Relaxed structures from a DFT study of a Ge dangling bond (backed by two Si and one Ge) near the interface of SiO2 on relaxed Si0.5Ge0.5(001)

They can include metastable forms and reference structures, such as a clean host or a free molecule. Learned potentials proposed many of the starting structures, and made any amorphous part.

A reaction's end (Ge47H4O72Si89), relaxed in HSE06:
212
Lattice="11.1006 0 0 0 11.1006 0 0.0499 0.6202 30.3851" pbc="T T T"
O 10.428 5.559 0.151
O 10.948 0.361 0.352
O 5.373 9.184 0.425
Ge 6.646 1.157 0.532
Ge 1.685 7.322 0.504
O 3.542 10.959 0.464
Si 4.702 4.794 0.728
Si 0.961 1.473 0.794
Si 6.62 6.303 0.767
Si 9.93 10.271 0.828
Si 9.52 4.457 0.924
Si 5.854 8.307 1.726
Si 2.71 0.332 1.826
Ge 5.633 2.931 1.926
Si 2.856 5.745 1.9
Ge 0.111 8.568 1.947
Si 8.233 0.162 2.06
Ge 10.985 3.042 2.112
Si 8.197 5.651 2.346
Ge 4.235 7.192 3.242
Ge 4.125 1.597 3.299
Si 1.462 4.385 3.321
Si 6.982 9.743 3.313
Si 1.538 9.908 3.31
Ge 9.733 7.182 3.368
Ge 9.6 1.578 3.463
Si 6.936 4.166 3.562
Ge 5.533 11.183 4.648
Ge 0.04 0.131 4.701
Si 2.79 2.998 4.719
Ge 0.037 5.72 4.728
Ge 5.513 5.683 4.742
Si 2.862 8.544 4.707
Si 8.372 8.53 4.779
Si 8.33 2.923 4.933
Ge 1.435 1.568 6.102
Si 4.116 4.342 6.148
Ge 1.467 7.133 6.099
Ge 6.996 7.08 6.113
Si 4.164 9.888 6.125
Si 9.731 9.892 6.138
Ge 6.934 1.459 6.159
Si 9.737 4.352 6.163
Ge 0.043 2.975 7.522
Ge 5.55 2.956 7.508
Si 2.769 5.7 7.519
Si 8.349 5.69 7.524
Ge 0.043 8.529 7.516
Ge 5.587 8.527 7.495
Si 2.794 11.245 7.497
Si 8.351 11.211 7.532
Ge 9.713 1.549 8.894
Ge 4.137 1.553 8.91
Si 1.433 4.337 8.914
Si 6.99 4.314 8.895
Ge 4.156 7.112 8.879
Ge 9.703 7.11 8.903
Si 1.451 9.891 8.91
Si 6.989 9.871 8.908
Si 2.796 2.984 10.288
Si 8.362 2.961 10.275
Ge 5.563 5.687 10.265
Ge 11.103 5.673 10.291
Si 2.807 8.515 10.285
Si 8.327 8.517 10.282
Ge 0.036 11.249 10.302
Ge 5.586 11.249 10.29
Si 9.688 9.874 11.64
Ge 1.453 1.592 11.701
Ge 7.01 1.579 11.69
Si 4.153 4.34 11.666
Si 9.698 4.306 11.684
Ge 1.441 7.074 11.664
Ge 6.965 7.104 11.673
Si 4.175 9.878 11.66
Si 8.317 5.668 13.03
Ge 11.073 8.481 12.989
Si 2.851 11.259 13.031
Ge 0.032 3.005 13.114
Ge 5.604 3.047 13.055
Si 2.777 5.644 13.078
Ge 5.539 8.507 13.084
Si 8.373 11.238 13.054
Si 1.396 9.882 14.267
Ge 4.26 1.58 14.422
Ge 9.709 7.005 14.409
Si 7.031 9.846 14.411
Ge 9.704 1.575 14.47
Si 6.943 4.445 14.508
Ge 4.072 7.089 14.468
Si 1.456 4.323 14.563
Si 2.618 8.521 15.727
Si 8.323 3.032 15.802
Si 8.386 8.465 15.764
Ge 0.087 11.217 15.761
Ge 5.717 11.243 15.808
Si 2.826 2.867 15.886
Ge 0.051 5.743 15.96
Ge 5.519 5.835 15.955
Si 10.191 9.414 16.945
Ge 3.748 10.257 16.856
Si 2.013 0.851 16.963
Si 0.825 7.759 17.091
Si 7.132 1.566 17.157
Si 4.22 4.257 17.235
Ge 9.827 4.152 17.32
Si 6.959 7.313 17.26
H 10.816 3.078 17.796
O 8.35 0.934 18.088
O 7.655 6.196 18.204
O 6.38 8.447 18.308
H 3.937 9.874 18.318
Si 5.483 2.632 18.403
O 3.276 5.068 18.352
O 9.793 9.858 18.485
O 1.822 0.753 18.622
O 1.036 7.654 18.74
O 4.317 1.549 18.801
Si 8.801 5.448 19.056
Si 8.904 11.001 19.199
Si 2.884 1.551 19.549
O 0.876 5.188 19.51
O 2.23 3.006 19.62
Si 2.36 4.585 19.599
O 9.829 6.585 19.606
O 6.139 3.111 19.804
Si 0.325 6.677 19.817
Si 6.546 9.084 19.788
O 7.587 10.312 19.842
O 9.833 0.663 20.304
O 8.09 4.756 20.344
O 5.1 9.612 20.32
Si 6.658 4.202 20.855
O 5.544 5.37 20.926
O 7.052 7.964 20.859
O 3.155 1.028 21.037
O 2.964 5.012 21.023
O 3.888 7.422 21.1
O 0.663 7.117 21.328
Si 4.172 5.904 21.57
Si 4.312 8.911 21.558
Si 10.409 11.403 21.782
O 3.018 9.738 22.022
O 9.929 9.886 22.015
O 0.909 11.421 22.029
Si 2.505 11.266 22.225
O 6.824 3.459 22.266
Si 6.823 7.963 22.464
O 5.412 8.728 22.754
O 9.745 1.273 22.875
Si 0.515 6.88 22.915
O 6.818 6.459 23.033
O 4.159 5.79 23.181
O 7.993 8.698 23.244
O 10.988 5.44 23.276
Si 9.529 9.098 23.351
O 10.582 7.922 23.552
O 3.045 0.652 23.669
O 1.93 7.05 23.658
Si 6.503 3.045 23.788
O 5.116 2.244 23.911
Si 9.231 1.962 24.236
O 9.762 3.458 24.232
O 7.623 2 24.282
Si 3.181 6.323 24.357
Si 10.071 4.985 24.527
Si 7.119 5.913 24.529
Si 4.005 1.412 24.731
O 6.505 4.417 24.665
O 8.717 5.845 24.684
O 9.572 9.996 24.654
O 2.742 5.061 25.244
O 3.93 7.396 25.296
O 3.102 2.486 25.515
O 9.757 1.244 25.585
O 6.5 6.966 25.599
O 4.669 11.523 25.841
O 10.865 5.129 25.917
Si 10.124 10.807 25.89
O 0.628 10.629 26.024
Si 3.149 3.898 26.273
Si 5.168 7.571 26.321
O 5.234 9.129 26.761
O 4.581 4.176 26.961
Si 4.481 10.525 27.117
O 9.448 10.227 27.241
O 2.889 10.292 27.308
Si 1.417 10.904 27.413
O 2.123 3.857 27.491
Si 10.595 5.041 27.497
O 1.344 1.381 27.679
O 4.947 6.689 27.658
O 9.095 5.549 27.842
O 10.784 3.514 28.044
Si 5.142 5.146 28.119
O 0.561 6.033 28.215
Si 1.154 2.856 28.273
O 6.688 4.71 28.278
O 5 11.129 28.546
Si 10.145 9.689 28.595
O 0.604 10.162 28.598
O 10.204 8.095 28.756
Si 7.963 5.393 28.982
Si 0.157 7.04 29.417
O 4.401 4.993 29.549
H 7.419 2.295 29.681
O 7.435 6.787 29.662
O 1.555 2.827 29.828
O 9.324 10.311 29.832
O 8.575 4.44 30.158
Si 5.049 11.254 30.186
H 2.766 8.936 30.36

A reaction's end (Ge47H4O72Si89), relaxed in HSE06:
212
Lattice="11.1006 0 0 0 11.1006 0 0.0499 0.6202 30.3851" pbc="T T T"
O 10.423 5.565 0.153
O 10.947 0.365 0.351
O 5.372 9.187 0.425
Ge 6.645 1.16 0.531
Ge 1.684 7.325 0.503
O 3.541 10.961 0.464
Si 4.7 4.795 0.727
Si 0.961 1.476 0.793
Si 6.617 6.306 0.765
Si 9.93 10.275 0.83
Si 9.518 4.462 0.924
Si 5.853 8.309 1.725
Si 2.709 0.335 1.826
Ge 5.633 2.934 1.925
Si 2.854 5.748 1.898
Ge 0.111 8.572 1.947
Si 8.232 0.166 2.059
Ge 10.984 3.046 2.109
Si 8.195 5.656 2.346
Ge 4.234 7.195 3.241
Ge 4.125 1.601 3.298
Si 1.461 4.389 3.319
Si 6.981 9.746 3.312
Si 1.537 9.911 3.31
Ge 9.732 7.187 3.365
Ge 9.599 1.582 3.461
Si 6.934 4.169 3.561
Ge 5.532 11.188 4.646
Ge 0.038 0.135 4.7
Si 2.789 3.003 4.718
Ge 0.036 5.725 4.725
Ge 5.511 5.686 4.741
Si 2.861 8.547 4.705
Si 8.371 8.534 4.777
Si 8.329 2.926 4.933
Ge 1.434 1.572 6.099
Si 4.114 4.345 6.148
Ge 1.466 7.136 6.098
Ge 6.996 7.083 6.111
Si 4.163 9.892 6.123
Si 9.729 9.897 6.137
Ge 6.932 1.463 6.158
Si 9.736 4.359 6.159
Ge 0.044 2.984 7.515
Ge 5.548 2.959 7.508
Si 2.77 5.705 7.519
Si 8.347 5.692 7.522
Ge 0.041 8.532 7.514
Ge 5.588 8.532 7.49
Si 2.793 11.25 7.494
Si 8.35 11.216 7.531
Ge 4.135 1.556 8.909
Ge 9.711 1.563 8.885
Si 1.434 4.341 8.912
Si 6.987 4.317 8.894
Ge 4.16 7.117 8.876
Ge 9.701 7.112 8.9
Si 1.45 9.895 8.905
Si 6.987 9.874 8.906
Si 2.796 2.988 10.289
Si 8.357 2.965 10.275
Ge 5.563 5.691 10.267
Ge 11.101 5.675 10.287
Si 2.813 8.522 10.279
Si 8.323 8.518 10.279
Ge 0.035 11.263 10.286
Ge 5.584 11.253 10.29
Ge 1.446 7.078 11.65
Si 9.681 9.897 11.616
Ge 1.454 1.591 11.7
Ge 7.005 1.583 11.692
Si 4.154 4.341 11.668
Si 9.695 4.311 11.682
Ge 6.966 7.103 11.679
Si 4.175 9.881 11.664
Ge 11.094 8.525 12.941
Si 8.324 5.67 13.04
Si 2.859 11.27 13.037
Ge 11.109 2.984 13.106
Ge 5.614 3.06 13.065
Si 2.77 5.644 13.075
Ge 5.536 8.505 13.087
Si 8.366 11.237 13.051
Ge 9.729 7.072 14.35
Si 1.397 9.895 14.266
Ge 4.265 1.593 14.431
Si 7.027 9.844 14.415
Ge 9.674 1.576 14.481
Si 1.453 4.283 14.542
Si 6.964 4.437 14.533
Ge 4.071 7.079 14.47
Si 2.613 8.518 15.719
Si 8.389 8.46 15.764
Ge 0.078 11.226 15.757
Ge 5.718 11.246 15.816
Si 2.817 2.864 15.904
Si 8.356 3.052 15.857
Ge 0.117 5.815 15.884
Ge 5.521 5.827 15.957
H 9.691 5.19 16.394
Si 10.18 9.428 16.947
Ge 3.74 10.256 16.857
Si 2.001 0.85 16.969
Si 0.821 7.793 17.116
Si 7.137 1.575 17.166
Si 4.219 4.257 17.245
Si 6.981 7.275 17.264
Ge 10.067 3.843 17.485
O 8.351 0.945 18.109
O 7.668 6.134 18.177
O 6.417 8.416 18.314
H 3.932 9.853 18.314
Si 5.477 2.624 18.409
O 3.29 5.075 18.368
O 9.793 9.866 18.489
O 1.815 0.748 18.627
O 4.313 1.528 18.784
O 1.036 7.648 18.752
Si 8.828 5.36 19.003
Si 8.903 11.003 19.212
Si 2.888 1.54 19.546
O 2.248 3.001 19.618
Si 2.384 4.579 19.618
O 0.905 5.188 19.552
O 9.831 6.538 19.551
O 6.101 3.099 19.825
Si 0.313 6.664 19.821
Si 6.564 9.063 19.791
O 7.589 10.304 19.848
O 9.836 0.662 20.316
O 8.1 4.714 20.319
O 5.111 9.583 20.311
Si 6.668 4.192 20.852
O 5.572 5.377 20.936
O 7.076 7.954 20.868
O 3.165 1.016 21.032
O 2.998 4.982 21.044
O 3.889 7.407 21.106
O 0.618 7.132 21.332
Si 4.195 5.894 21.582
Si 4.322 8.895 21.555
Si 10.418 11.401 21.791
O 3.032 9.729 22.02
O 9.928 9.888 22.028
O 0.92 11.408 22.026
Si 2.517 11.255 22.222
O 6.837 3.455 22.268
Si 6.836 7.952 22.471
O 5.423 8.716 22.751
O 9.77 1.28 22.885
Si 0.507 6.889 22.92
O 6.832 6.45 23.041
O 4.18 5.791 23.194
O 10.976 5.452 23.283
O 8.001 8.688 23.259
Si 9.532 9.103 23.367
O 1.938 7.041 23.637
O 10.599 7.941 23.583
O 3.053 0.646 23.666
Si 6.513 3.038 23.788
O 5.123 2.24 23.911
Si 9.238 1.966 24.241
O 9.75 3.468 24.235
O 7.63 1.987 24.28
Si 3.184 6.322 24.355
Si 10.067 4.992 24.537
Si 7.12 5.907 24.54
Si 4.01 1.41 24.729
O 6.518 4.406 24.672
O 8.717 5.854 24.71
O 9.559 10.014 24.662
O 2.739 5.06 25.24
O 3.917 7.4 25.301
O 3.104 2.485 25.51
O 9.768 1.258 25.595
O 6.487 6.958 25.603
O 4.67 11.522 25.843
O 10.87 5.125 25.922
Si 10.123 10.817 25.897
O 0.626 10.627 26.027
Si 3.149 3.897 26.268
Si 5.158 7.57 26.324
O 5.232 9.128 26.763
O 4.579 4.177 26.959
Si 4.48 10.525 27.118
O 9.447 10.239 27.248
O 2.889 10.292 27.31
Si 1.417 10.903 27.415
O 2.122 3.855 27.486
Si 10.597 5.04 27.502
O 1.344 1.381 27.68
O 4.937 6.69 27.662
O 9.096 5.549 27.845
O 10.785 3.514 28.051
Si 5.138 5.147 28.119
O 0.562 6.033 28.22
Si 1.155 2.855 28.273
O 6.686 4.716 28.276
O 4.999 11.13 28.547
Si 10.145 9.692 28.598
O 0.604 10.164 28.602
O 10.203 8.098 28.752
Si 7.961 5.397 28.981
Si 0.155 7.044 29.418
O 4.399 4.989 29.549
H 7.419 2.298 29.68
O 7.434 6.791 29.661
O 1.56 2.827 29.828
O 9.324 10.31 29.837
O 8.572 4.444 30.159
Si 5.048 11.257 30.186
H 2.766 8.94 30.36
